reaction Mo(CH2CHCH2)Cp(CO)2* → MoCp(CO)2* + CH2CHCH2* on Mo(110) precovered with 4.6 H per nm², lateral cell area: 1.75 nm² | optB88-vdW//rev-vdW-DF2 (remark: the same calculation in rev-vdW-DF2 missed its lab check on clean surfaces' barriers; only an estimate, as no saddle converged) | apparent activation energy relative to the gas-phase reactant: -4.68 eV
reaction Ru(EtCp)2* → Ru(EtCp)* + (EtCp)* on Ru(10-15) precovered with 1.2 (EtCp) per nm², lateral cell area: 1.69 nm² | r2SCAN+rVV10//rev-vdW-DF2 (remark: the same calculation in rev-vdW-DF2 missed its lab check on clean surfaces' barriers) | apparent activation energy relative to the gas-phase reactant: -2.61 eV | transition-state destabilization relative to the clean surface, both energies referenced to the gas (positive = less stable): 0.96 eV
MoOBr4(a) → MoOBr3(a) + Br(a) on the Si-terminated (112) face of the tetragonal polymorph of MoSi2 | RPBE//rev-vdW-DF2 (remark: further bonds break past the saddle) | apparent activation energy relative to the gas-phase reactant: -1.75 eV
reaction Ir(EtCp)(cod)* → Ir(cyclo[CCH2CH2CHCHCH2CH2CH])(EtCp)* + H* on Ir(111) precovered with 0.6 (EtCp) per nm², 1.61 nm² cell, cod: 1,5-cyclooctadiene | rev-vdW-DF2 (remark: this method missed its lab check on clean surfaces' barriers; any barrier to entering the layer is left out) | apparent activation energy relative to the gas-phase reactant: -0.70 eV
the reaction Si2H6* → SiH3SiH2* + H* on Si-terminated C54-TiSi2(111) | RPBE//rev-vdW-DF2 | apparent activation energy relative to the gas-phase reactant: 0.22 eV
the reaction HCN* → CH* + N* on Rh(111) precovered with 2.0 CN per nm², 1.01 nm² cell | r2SCAN+rVV10//rev-vdW-DF2 (remark: the same calculation in rev-vdW-DF2 missed its lab check on clean surfaces' barriers; any barrier to entering the layer is left out; the slab's lower magnetic state isn't used) | apparent activation energy relative to the gas-phase reactant: -0.83 eV
the reaction CH2NH* → CHNH* + H* on Si-terminated TaSi2(10-12) | RPBE//rev-vdW-DF2 | apparent activation energy relative to the gas-phase reactant: -0.27 eV
the reaction Al(C2H5)3* → Al(C2H5)2* + C2H5* on Al-terminated θ-CuAl2(001) precovered with 1.1 dmap per nm², 1.83 nm² cell, dmap: 1-dimethylamino-2-propoxide | r2SCAN+rVV10//rev-vdW-DF2 (remark: the same calculation in rev-vdW-DF2 missed its lab check on clean surfaces' barriers; the saddle has no imaginary mode on a rigid slab; the saddle is mainly another motion than the bond's breaking) | apparent activation energy relative to the gas-phase reactant: -1.14 eV
the reaction SiCl2I2* → SiClI2* + Cl* on Si-terminated NiSi2(111) | RPBE//rev-vdW-DF2 (remark: a lower path, on which other bonds change too, may exist) | apparent activation energy relative to the gas-phase reactant: 1.23 eV
reaction Si3H8* → SiH3SiH2* + SiH3* on Ru/Si-terminated CsCl-type RuSi(110) | r2SCAN+rVV10//rev-vdW-DF2 (remark: the same calculation in rev-vdW-DF2 missed its lab check; the barrier may be too low, as DFT didn't follow the whole path; it probably has a faster way to split) | apparent activation energy relative to the gas-phase reactant: -2.87 eV
the reaction Zn(C2H5)(acac)* → Zn(C2H5)* + acac* on Cu(111), acac: acetylacetonate | RPBE//rev-vdW-DF2 | apparent activation energy relative to the gas-phase reactant: 0.82 eV
reaction Co(iPr-amd)2* → Co(iPr-amd)* + iPr-amd* on Al/Co-terminated CoAl(110), iPr-amd: N,N'-diisopropylacetamidinate | RPBE//rev-vdW-DF2 (remark: the saddle has no imaginary mode on a rigid slab; the program warned about an electronic state; may be bound too weakly, as this method favours another spin; DFT didn't follow the whole path) | apparent activation energy relative to the gas-phase reactant: 2.15 eV
reaction iPr-dad* → CH3CH(CH3)NCHCNCH(CH3)CH3* + H* on Co/Si-terminated CoSi(100), iPr-dad: 1,4-diisopropyl-1,4-diazabutadiene | r2SCAN+rVV10//rev-vdW-DF2 (remark: the same calculation in rev-vdW-DF2 missed its lab check; the slab's lower magnetic state isn't used) | apparent activation energy relative to the gas-phase reactant: -2.64 eV
the reaction Rh(C2H4)2(Cp)* → Rh(cyclo[CCHCHCHCH])(C2H4)2* + H* on Al/Rh-terminated RhAl(110) | RPBE//rev-vdW-DF2 | apparent activation energy relative to the gas-phase reactant: 1.05 eV
the reaction Ni(CO)4* → Ni(CO)3* + CO* on Al/Ni-terminated NiAl(110) precovered with 12.8 Al per nm², 0.94 nm² cell | optB88-vdW//rev-vdW-DF2 (remark: the same calculation in rev-vdW-DF2 missed its lab check on clean surfaces' barriers; the saddle has no imaginary mode on a rigid slab; the surface itself rearranges) | apparent activation energy relative to the gas-phase reactant: -0.44 eV
reaction SiH3OC(CH3)(CHC(CH3)(O))* → SiH2OC(CH3)(CHC(CH3)(O))* + H* on Sc/Si-terminated ScSi(010) (axes c < a < b) | rev-vdW-DF2 (remark: this method missed its lab check; it probably has a faster way to split) | apparent activation energy relative to the gas-phase reactant: -3.02 eV
acac loss from adsorbed SiH3OC(CH3)(CHC(CH3)(O)), giving acac* + SiH3*, on Co/Si-terminated CoSi2(110), acac: acetylacetonate | optB88-vdW//rev-vdW-DF2 (remark: the same calculation in rev-vdW-DF2 missed its lab check; it probably has a faster way to split) | apparent activation energy relative to the gas-phase reactant: -0.98 eV
surface reaction SiH3N(C(CH3)(NCH3))(CH3)(ads) → SiH2N(C(CH3)(NCH3))(CH3)(ads) + H(ads) on Co(0001) | rev-vdW-DF2 (remark: this method missed its lab check; it probably has a faster way to split; only an estimate, as no saddle converged; a reactant or product has no intact minimum) | apparent activation energy relative to the gas-phase reactant: -0.31 eV